{"formula": "SrCaTiMnO6", "sg": "Pmmm", "case": "+1.5% biaxial strain in the (001) plane, other dimensions held", "xc": "RPBE", "maximum site-projected spin moment [μB]": 2.622}
{"formula": "Sc8InGaAl2N12", "sg": "P-1", "case": "-3% biaxial strain in the (001) plane", "xc": "DFT-PBE", "remark": "doubtful", "average electronic part of the relative permittivity": 9.478, "orientationally averaged refractive index in the long-wavelength limit": 3.079}
{"formula": "BiSbO2Se2", "sg": "Cmmm", "xc": "RPBE", "computed bandgap energy [eV]": 0.00}
{"formula": "In2Sc3N5", "sg": "Immm", "case": "on the lattice of Y2Sc3N5", "xc": "DFT-PBEsol", "computed minimum direct band gap [eV]": 0.972}
{"formula": "Zr2TiSSe5", "sg": "Cm", "xc": "DFT (LDA)", "D(E) averaged from about 0.2 eV below to about 0.2 eV above EF [states/eV per atom]": 0.113}
{"formula": "WSSe", "sg": "P-6m2", "case": "-2% biaxial strain in the (0001) plane", "xc": "vdW-DF-cx", "average volume per atom [A^3/atom]": 18.4}
{"formula": "CaMg2Al2", "sg": "Cm", "xc": "DFT-PBE", "D(E) averaged from about 0.2 eV below to about 0.2 eV above EF [states/eV per atom]": 0.402}
{"formula": "Ca3AsBr3", "sg": "Pm-3m", "case": "on the lattice of Ca3AsCl3", "xc": "DFT-r2SCAN", "Poisson's ratio (Hill)": 0.266, "longitudinal wave velocity of the polycrystalline aggregate [km/s]": 5.046, "speed of sound (shear waves, polycrystal) [km/s]": 2.849, "Debye temperature derived from elastic moduli [K]": 313.9}